First-principles data

Calculations on a neutral Sn-site vacancy (VSn) (4-fold site) in Pd₂Sn₄Sb (R3̄m) (simulation box of 28 atoms) with PBEsol yield an electronic DOS in a window of about ±0.4 eV centered on the Fermi energy of 0.451 states/eV per atom. Calculations on Bi at the As position (BiAs) in Cu₃AsTe₄ (I4̄2m) (sublattice concentration 1/4) with PBEsol yield an electronic DOS in a window of about ±0.4 eV centered on the Fermi energy of 0.449 states/eV per atom. With r2SCAN, we obtain for IrCo₂Ni (112̄0) (P6̄m2) (5.2 Å thick film) an average nearest-neighbor distance ⟨dNN⟩ of 2.416 Å, a separation of the film's two opposite outermost atomic planes of 3.922 Å and a shortest nearest-neighbor distance of 2.369 Å. With HSE06, we obtain for Ca₂MgAsSb (100) (Cmc2₁) (4.4 Å thick film) an electron affinity of 2.77 eV.